At the r2SCAN level, ZnRu2Mo in Fm-3m (at p = 10 GPa) shows a V/N of 13.5 Å^3/atom.
At the N12-SX level, Cd2ZnS3 in P-3m1 shows a V/N of 18.7 Å^3/atom.